DFT results

Compound & Space group & Case & Theory & Remark & Result \\
\hline
gas-phase reaction CH3CH(CH3)NCCHNC(CH3)CH3 → CH3C(CH3)NCHCNH + CH3CHCH2 & - & - & RPBE//PBE0-D3(BJ) & not checked against measurements & reaction enthalpy at 298 K 56.6 kJ/mol \\
Σ3 (22-1)/(001)[1-10] asymmetric tilt grain boundary in fluorite CoSi2 & - & - & DFT-r2SCAN & a lower structure may exist & shortest Co-Co distance 2.63 Å; shortest Co-Si distance 2.15 Å; shortest Si-Si distance 2.53 Å \\
Sc/Nb co-doped orthorhombic Pbcn HfO$_{2}$ with 12.5% Sc and 12.5% Nb on the cation sites & - & relaxed lattice parameters and positions (zero stress), one Hf$_{24}$Sc$_{4}$Nb$_{4}$O$_{64}$ SQS, no configurational averaging & DFT (LDA) & not checked against measurements & shortest edge of the pseudocubic cell 4.848 Å; middle edge of the pseudocubic cell 5.131 Å; longest edge of the pseudocubic cell 5.642 Å \\
ruthenium aluminide & Pm$\bar{3}$m & B bound to the Ru vacancy, 7 Ru and 1 Al around B, with one Al hop giving V_Al + Al_Ru & DFT-r2SCAN & - & vibrational energy ħω of B in the fixed host (lowest of three modes) 25 meV; vibrational energy ħω of B in the fixed host (middle of three modes) 25 meV; vibrational energy ħω of B in the fixed host (highest of three modes) 48 meV \\
pristine molybdenum (110) substrate & - & Cl atom (in ClSi; bonded to Si) of reacted SiCl4 (split into ClSi (on Mo) and 3 × Cl (on Mo)), adsorbate coverage of 0.89 per nm² & r2SCAN on r2SCAN+rVV10 geometries & other products may be lower & Bader charge of Cl (ground state) -0.75 e; Bader charge of Cl (with the core hole, counting its charge) -0.08 e; adsorbate's gain of Bader electrons with the core hole (which overstates the charge transfer) 0.87 \\
pristine copper (111) substrate & - & O atom (bonded to S, and to Cu of the surface) of intact adsorbed SO2, adsorbate coverage of 1.14 per nm² & r2SCAN on r2SCAN+rVV10 geometries & - & Bader charge of O (ground state) -1.21 e; Bader charge of O (with the core hole, counting its charge) -0.78 e; adsorbate's gain of Bader electrons with the core hole (which overstates the charge transfer) 0.74 \\
gas-phase reaction GaMe3 + H2S → GaMe2(SH) + CH4 & - & - & ωB97M(2)//PBE0-D3(BJ) & not checked against measurements; the barrier from the reactants' complex may be much higher & activation enthalpy at 298 K (one step, from separated reactants) 52.6 kJ/mol \\
Mo(CO)6 adsorbate on NH2/NH-terminated β-Si3N4(0001) (6.0 NH2 nm⁻², 6.0 NH nm⁻²) & - & molecular adsorption, coverage 0.67 nm⁻² & rev-vdW-DF2//r2SCAN+rVV10 & not checked against measurements & adsorption energy (negative if bound) -0.33 eV \\
parallel bilayer of boron phosphide on WS2 in AbA Bc stacking & - & site order bottom to top, uppercase = anion, coherently strained layers & r2SCAN+rVV10 & not checked against measurements & interlayer spacing between the facing atomic planes 3.384 Å; electrostatic potential step (vacuum above minus below) 142.0 mV; interlayer shear mode of rigid layers 27.9 cm-1; interlayer breathing mode of rigid layers 55.0 cm-1; electron transfer from the lower layer to the upper -6.45 ×10¹² cm⁻² \\
titanium aluminide & P4/mmm & N bound to the Ti vacancy, N with 2 Al and 3 Ti neighbors & r2SCAN+rVV10 on rescaled r2SCAN geometries & not checked against measurements; run without spin, though r2SCAN would give the crystal moments; a site further from the vacancy may bind it more & binding energy of interstitial N to the vacancy (positive if they attract, without zero-point energy) 0.03 eV; binding energy of interstitial N to the vacancy (positive if they attract, with zero-point energy from r2SCAN) 0.04 eV \\
surface decomposition of SiF$_{3}$* to SiF$_{2}$* + F* on the Si termination of TaSi$_{2}$(10$\bar{1}$2) & - & - & r2SCAN+rVV10//rev-vdW-DF2 & the same calculation in rev-vdW-DF2 missed its lab check; the top lies below the separated reactants or products & activation barrier from the adsorbed reactant 0.22 eV \\
α-quartz GeO2 & P3121 & interstitial F & DFT-r2SCAN & the guest may have taken a host atom's site & distance from the F atom to its nearest neighbour, Ge (charge +2) 1.86 Å \\
amorphous In-Ga-O with In:Ga = 1:5 & - & Ga atom (neighbours O at 1.82, 1.84 and 1.86 Å; nearest metal Ga at 3.00 Å; 1.66 Å from the defect) with the most spin in its sphere at an O vacancy (charge +1; the missing O was bonded to 1 In and 2 Ga; nearest metals Ga at 1.7 Å, In at 1.9 Å, Ga at 2.3 Å, Ga at 3.2 Å and Ga at 3.4 Å) & DFT-r2SCAN & not checked against measurements; a learned potential made the glass; this method's Ga and In couplings were 30 to 70% too small in two measured radicals; the isotropic part lacks core polarization; this form is never the stable one in HSE06 & isotropic ⁶⁹Ga hyperfine coupling 1445 MHz; principal ⁶⁹Ga hyperfine value (smallest in size) 1378 MHz; principal ⁶⁹Ga hyperfine value (middle in size) 1384 MHz; principal ⁶⁹Ga hyperfine value (largest in size) 1571 MHz \\
tetragonal (P42/nmc) ZrO2 with Ti on 6.25% of the cation sites & - & clamped to the polar phase's (001) plane at -1% biaxial strain, in its own lowest orientation, one quasi-random Zr30Ti2O64 cell & r2SCAN+rVV10 & not checked against measurements & mean optical permittivity 5.16 \\
amorphous Ta2O5 with 4.7 OH per nm² & - & reaction C5H7O2* + H2O → Hacac + OH* at a full inhibitor layer of acetylacetone (enol) (bound by Hacac + OH* → C5H7O2* + H2O; 3.1 per nm²), 1.27 nm² cell, gas at 10 Pa & transition-state theory on HSE06-D3(BJ)//r2SCAN+rVV10 & r2SCAN+rVV10 missed its lab check on layers' densities and losses; one patch of a glass that a learned potential made; the slab has a lower form; with estimated vibrations & Arrhenius activation energy of desorption of the gaseous product (250 °C) 1.30 eV; log10 of the rate constant of desorption of the gaseous product in s⁻¹ (250 °C) 7.1 \\
wurtzite gallium(III) nitride & - & As substituting for N neighboring interstitial H (As$_{\mathrm{N}}$–H$_{\mathrm{i}}$), total magnetic moment 1 μB for q = 0 and 0 μB for q = -1, metastable configuration at q = 0 & DD-r2SCAN & one charge is never the lowest (negative U); such values missed their lab check & relaxation energy (charge 0, from the geometry of charge -1) 0.55 eV; Huang Rhys factor (charge 0, from the geometry of charge -1) 14; effective phonon energy (charge 0, along the 0/-1 configuration coordinate) 34 meV; relaxation energy (charge -1, from the geometry of charge 0) 0.94 eV; Huang Rhys factor (charge -1, from the geometry of charge 0) 19; effective phonon energy (charge -1, along the 0/-1 configuration coordinate) 45 meV \\
4H-silicon carbide & - & Mg substituting for Si (Mg$_{\mathrm{Si}}$), Si(k) site, total magnetization 3 μ_B (q = +1) and 2 μ_B (q = 0) & DFT-HSE06 & such values missed their lab check & emission width at 0 K (electron capture at charge +1) 0.36 eV \\
gas-phase dissociation RhCp(SMe2)⁺ → Rh(SMe2) + Cp⁺ & - & - & ωB97M-V//ωB97X-D3(BJ) & not checked against measurements & dissociation energy at 0 K 5.61 eV \\
a-InGaZnO$_{4}$ (low density, 5.53 g/cc) & - & Ga atom (neighbours O at 1.80, 1.81 and 1.91 Å; nearest metal Zn at 2.76 Å; 1.65 Å from the defect) with the most spin in its sphere at an O vacancy (charge +1; the missing O was bonded to 1 Ga and 2 Zn; nearest metals Ga at 1.6 Å, Zn at 1.9 Å, Ga at 3.0 Å, Zn at 3.2 Å and Ga at 3.7 Å) & HSE06 on r2SCAN geometries & a learned potential made the glass; this form is never the stable one in HSE06 & net s spin on the atom (in its PAW sphere) 0.073 electrons; net p spin on the atom (in its PAW sphere) 0.099 electrons; net d spin on the atom (in its PAW sphere) 0.013 electrons \\
Ge-substituted Pca2₁ Hf$_{0.5}$Zr$_{0.5}$O$_{2}$, 6.25% of cation sites & - & (111) film, -1% biaxial strain, Hf$_{15}$Zr$_{15}$Ge$_{2}$O$_{64}$ SQS cell, homogeneous polarization switching via Pbcm with O crossing the cation planes & HSE06 on r2SCAN+rVV10 geometries & - & calculated band gap (at the transition state) 5.26 eV \\
bcc Mo(110) / D022 Al3Ta(112) junction & - & bottom → top, 12:3 surface cells, ε$_{max}$ = 1%, close-packed rows ∥ & DFT-r2SCAN & an idealized interface & net Bader charge per area of the lower Mo -3.7 e/nm²; net Bader charge per area of the upper Al3Ta 3.7 e/nm² \\
amorphous TiO2 with 4.1 OH per nm² & - & tricarbonyl(trimethylenemethane)ruthenium adsorbed on a full inhibitor layer of butylphosphonic acid (bound by BuPO3H2 + OH* → PC4H10O3* + H2O; 3.4 per nm²), less one molecule per cell,, 1.46 nm² cell & transition-state theory on HSE06-D3(BJ)//r2SCAN+rVV10 & not checked against measurements; a better pose may have been missed; one patch of a glass that a learned potential made; the reference layer relaxed to a lower form; with estimated vibrations & log10 of the rate constant of molecular desorption in s⁻¹ (150 °C) 12.2 \\
C-type yttria & - & interstitial Zn (Zn$_{\mathrm{i}}$) & DD-RSH-CAM & a lower state may be missing; the guest may have taken a host atom's site; a charge may not be stable; the host's gap may be too wide; this method missed its lab check & transition level above valence band (-1/-2) 6.03 eV; transition level below conduction band (-1/-2) 1.05 eV \\
wurtzite-type Al$_{0.67}$Sc$_{0.33}$N doped with beryllium on 2.08% of the cation sites and oxygen on 2.08% of the anion sites & - & zero pressure, single Al$_{31}$Sc$_{16}$BeN$_{47}$O SQS realization, lowest switching path found with all atoms free to move independently, 48 f.u. & DFT-r2SCAN & not checked against measurements & switching barrier 62.8 meV per formula unit \\
isolated Y⁰–Lu⁰ atom pair & - & pair energy minus the sum of the isolated-atom energies, lowest state found & scalar-relativistic r2SCAN & not checked against measurements & interaction energy (0.35 Å apart) 9372.5 eV; interaction energy (0.4 Å apart) 6413.3 eV; interaction energy (0.45 Å apart) 4520.5 eV; interaction energy (0.5 Å apart) 3226.8 eV; interaction energy (0.6 Å apart) 1680.3 eV; interaction energy (0.7 Å apart) 945.4 eV \\
isolated Cd⁰–Cs⁰ atom pair & - & pair energy minus the sum of the isolated-atom energies, lowest state found & scalar-relativistic r2SCAN & not checked against measurements & interaction energy (0.35 Å apart) 9552.0 eV; interaction energy (0.4 Å apart) 6671.8 eV; interaction energy (0.45 Å apart) 4828.0 eV; interaction energy (0.5 Å apart) 3570.6 eV; interaction energy (0.6 Å apart) 2010.5 eV; interaction energy (0.7 Å apart) 1180.1 eV \\
c-[C(CHC)CHCHCHCHCH]* + O* → c-[C(CC)CHCHCHCHCH]* + OH* on Ru(10$\bar{1}$5) & - & - & r2SCAN+rVV10//rev-vdW-DF2 & the same calculation in rev-vdW-DF2 missed its lab check & activation barrier from the separately adsorbed reactants 1.78 eV \\
the transition state of the gas-phase ligand exchange WF6 + AlH3 → WHF5 + AlH2F & - & singlet path, step 1 of 2 & ωB97X-D3(BJ) & - & magnitude of the imaginary frequency 203 cm-1; total Hirshfeld charge on the first reactant's atoms 0.19 e \\
P-substituted tetragonal MoSi$_{2}$(110) (one Mo site, 0.1 Å below the Mo/Si-terminated surface) & - & P does not stay on-site when relaxed & RPBE on rescaled rev-vdW-DF2 geometries & the same calculation in rev-vdW-DF2 missed its lab check on pure metals; metastable, as the impurity lies lower away from the site & substitution energy (P taken from gaseous PH3 minus 3/2 H2, Mo returned to solid Mo) 1.27 eV; segregation energy (from the like site 4.6 Å deep, negative if this site is favored) -3.45 eV \\
H-Si(110) surface & - & neutral Al atom on Si's site, slab area 1.25 nm² per cell & r2SCAN+rVV10 & this method missed its lab check & segregation energy from the sixth atomic layer to the top atomic layer (negative if favourable) 0.24 eV; segregation energy from the sixth atomic layer to the second atomic layer (negative if favourable) 0.04 eV; segregation energy from the sixth atomic layer to the third atomic layer (negative if favourable) 0.02 eV; segregation energy from the sixth atomic layer to the fourth atomic layer (negative if favourable) -0.01 eV; segregation energy from the sixth atomic layer to the top atomic layer, with that site's H gone to the gas as ½ H2 (negative if favourable) -0.08 eV \\
alpha-germanium monoselenide & - & Hf substituting for Ge (Hf$_{\mathrm{Ge}}$), Δμ$_{i}$ = 0 for all elements, relative to the elemental phases & r2SCAN+rVV10 with HSE06 band edges & not checked against measurements & formation energy with Fermi level in mid gap -1.02 eV; most stable charge with Fermi level in mid gap 2 e \\
B in place of one Co atom 4.0 Å below the ferromagnetic Co(0001) surface & - & - & r2SCAN+rVV10 on rescaled rev-vdW-DF2 geometries & the same calculation in rev-vdW-DF2 missed its lab check on pure metals & substitution energy (B taken from gaseous BH3 minus 3/2 H2, Co returned to ferromagnetic solid Co) -0.04 eV \\